Calculated properties

HSE06 hybrid DFT gives CdAs2O6 (P-31m) a net spin moment of 0.0 Bohr magnetons per atom.
r2SCAN+D4 gives Hg<sub>2</sub>SbF<sub>7</sub> (P2/m, monoclinic) a net spin moment of 0.0 Bohr magnetons per atom.
r2SCAN+rVV10 gives In<sub>2</sub>Zr<sub>3</sub>S<sub>8</sub>Br<sub>2</sub> (C2/m, monoclinic) a net spin moment of 0.0 Bohr magnetons per atom.
r2SCAN meta-GGA predicts that LaSbS (I4/mmm, tetragonal) has a net spin moment of 0.0 Bohr magnetons per atom.
r2SCAN+rVV10 gives HfNi<sub>4</sub>As<sub>2</sub> (P4<sub>2</sub>/mnm, tetragonal) a net spin moment of 0.0 Bohr magnetons per atom.
r2SCAN+U gives LiInMo<sub>3</sub>O<sub>8</sub> (P3m1, trigonal) a net spin moment of 0.0 Bohr magnetons per atom.
r2SCAN+rVV10 gives Ti<sub>2</sub>CClF (P3m1, trigonal) a net spin moment of 0.0 Bohr magnetons per atom.
optB86b-vdW gives ScAlCO (R-3m) a net spin moment of 0.0 Bohr magnetons per atom.
rev-vdW-DF2 predicts that BiIrTe (R3, rhombohedral) has a net spin moment of 0.0 Bohr magnetons per atom.
r2SCAN meta-GGA gives Sc3AlB (Pm-3m) a net spin moment of 0.0 Bohr magnetons per atom.
r2SCAN meta-GGA predicts that PaHfPt4 (I4mm) has a net spin moment of 0.0 Bohr magnetons per atom.
r2SCAN+rVV10 gives Sn<sub>6</sub>TaOF<sub>15</sub> (Cc, monoclinic) a net spin moment of 0.0 Bohr magnetons per atom.